formula & system & theory & remark & segregation energy from its most stable form, off the lattice sites beside an empty Co site, in bulk CoSi2 (negative if bound) (most stable site) [eV] \\
\hline
Zr substituting for Co at the coincidence interface of Si-terminated CoSi2(111) with Ta-terminated WC-type TaN(0001) & one solute atom per 0.86 nm², matched at 7:12 surface cells, rotated by 10.9°, TaN strained by -2.2% and -2.2% & r2SCAN & not checked against measurements; an idealized interface, with no sites tried inside the TaN & -2.24 \\